With r²SCAN, we obtain for interstitial Ga in wurtzite GaN in P63mc (charge +3) (remark: such values missed their lab check, which had only other elements) a Ga 2p binding energy shift relative to defect-free bulk in the initial-state approximation (single atom 0.0 Å from the defect centre) of 3.13 eV, an initial-state Ga 2p core-level binding-energy shift relative to the perfect crystal, averaged over 3 atoms 2.4 Å from the defect center of 1.97 eV and an initial-state Ga 2p core-level binding-energy shift relative to the perfect crystal, averaged over 3 atoms 2.6 Å from the defect center of 1.65 eV.
Calculations on C on O's site next to C on O's site in β-Ga2O3 in C2/m (charge +2, on the O site with 3 Ga at 1.84 to 1.94 Å) with r²SCAN (remark: such values missed their lab check, which had only other elements) yield a Ga 2p binding energy shift relative to defect-free bulk in the initial-state approximation (single atom 2.1 Å from the defect centre) of 1.24 eV, a Ga 2p binding energy shift relative to defect-free bulk in the initial-state approximation (single atom 2.5 Å from the defect centre) of 1.13 eV, an initial-state Ga 2p BE shift vs. pristine bulk (one atom at 2.7 Å from the defect center, lower-valued of 2 distinct environments there) of 1.06 eV, a Ga 2p BE shift vs. defect-free bulk in the initial-state approximation (single atom 2.7 Å from the defect centre, higher-valued of 2 environments at this distance) of 1.28 eV, an initial-state Ga 2p BE shift vs. pristine bulk (one atom at 3.4 Å from the defect center, lower-valued of 2 distinct environments there) of 0.95 eV and a Ga 2p BE shift vs. defect-free bulk in the initial-state approximation (single atom 3.4 Å from the defect centre, higher-valued of 2 environments at this distance) of 1.19 eV.